(100)-oriented germanium (2×1 surface, 1 OH + 1 H on each dimer, all OH on one side of the dimer row), etch step (*Ge)2(*GeH)Ge(OH) + HF(g) → (*Ge)2GeF(OH) + *GeH2 (HF breaking the Ge-Ge dimer bond), reactive Ge, pre-reaction bond lengths O 1.80, Ge 2.44, Ge 2.45, Ge 2.51 Å, 2.51 Å bond broken, 1.28 nm² supercell
functional: r2SCAN+rVV10
length of the new germanium–fluorine bond in the reaction product: 1.77 Å
length of the new germanium–hydrogen bond in the reaction product: 1.52 Å

Si0.5Ge0.5(100)-(2×1), with one F on each dimer atom, etch step (*Ge)(*Si)(*SiF)GeF + F2(g) → (*Ge)(*Si)GeF2 + *SiF2 (F2 breaking the Ge-Si dimer bond), at the Ge that starts bonded to F at 1.75, Si at 2.40, Si at 2.47 and Ge at 2.44 Å, whose 2.47 Å bond breaks, 1.22 nm² cell
functional: r2SCAN+rVV10
remark: one random arrangement of the alloy
length of the new germanium–fluorine bond in the reaction product: 1.72 Å
length of the new silicon–fluorine bond in the reaction product: 1.59 Å